Crystal; Case; Theory; Remark; Result
gaseous Ru(acac); name: (acetylacetonato)ruthenium; ωB97M-V//ωB97X-D3(BJ); a ground state's spin is unsure; "ruthenium 4d content of the orbital vacated by vertical electron removal 92 %; oxygen 2p content of the orbital vacated by vertical electron removal 5 %; hole-orbital RMS radius (vertical ionisation) 1.2 Å"
gaseous RuF(CO); name: carbonylfluororuthenium; ωB97M-V//ωB97X-D3(BJ); not a one-electron transition, so may not be a spectrum's first strong band; "ruthenium 4d content of the orbital vacated by vertical electron removal 76 %; fluorine 2p content of the orbital vacated by vertical electron removal 10 %; oxygen 2p content of the orbital vacated by vertical electron removal 7 %; carbon 2p content of the orbital vacated by vertical electron removal 6 %; hole-orbital RMS radius (vertical ionisation) 1.4 Å"
gaseous RuCp(dmpd); name: (cyclopentadienyl)(2,4-dimethylpentadienyl)ruthenium; ωB97M-V//ωB97X-D3(BJ); -; "ruthenium 4d content of the orbital vacated by vertical electron removal 79 %; carbon 2p content of the orbital vacated by vertical electron removal 17 %; hole-orbital RMS radius (vertical ionisation) 1.4 Å"
gaseous Ru(PH3); name: (phosphine)ruthenium; ωB97M-V//ωB97X-D3(BJ); a species has a lower, rearranged form; "ruthenium 4d content of the orbital vacated by vertical electron removal 57 %; ruthenium 5s content of the orbital vacated by vertical electron removal 34 %; phosphorus 3p content of the orbital vacated by vertical electron removal 7 %; hole-orbital RMS radius (vertical ionisation) 1.6 Å"
gaseous RuOF; name: fluorooxoruthenium; ωB97M-V//ωB97X-D3(BJ); a ground state's spin is unsure; "ruthenium 4d content of the orbital vacated by vertical electron removal 40 %; ruthenium 5s content of the orbital vacated by vertical electron removal 35 %; oxygen 2p content of the orbital vacated by vertical electron removal 18 %; hole-orbital weight outside the occupied free-atom shells (vertical ionization) 5 %; hole-orbital RMS radius (vertical ionisation) 1.5 Å"
gaseous RuFCl3; name: trichlorofluororuthenium; ωB97M-V//ωB97X-D3(BJ); a ground state's spin is unsure; "ruthenium 4d content of the orbital vacated by vertical electron removal 56 %; chlorine 3p content of the orbital vacated by vertical electron removal 38 %; fluorine 2p content of the orbital vacated by vertical electron removal 5 %; hole-orbital RMS radius (vertical ionisation) 1.7 Å"
gaseous RuCl4; name: ruthenium tetrachloride; ωB97M-V//ωB97X-D3(BJ); a ground state's spin is unsure; "ruthenium 4d content of the orbital vacated by vertical electron removal 55 %; chlorine 3p content of the orbital vacated by vertical electron removal 44 %; hole-orbital RMS radius (vertical ionisation) 1.8 Å"
gaseous Ru(CO)3(PMe3); name: tricarbonyl(trimethylphosphine)ruthenium; ωB97M-V//ωB97X-D3(BJ); -; "ruthenium 4d content of the orbital vacated by vertical electron removal 60 %; carbon 2p content of the orbital vacated by vertical electron removal 16 %; oxygen 2p content of the orbital vacated by vertical electron removal 12 %; carbon 2s content of the orbital vacated by vertical electron removal 8 %; hole-orbital RMS radius (vertical ionisation) 1.7 Å"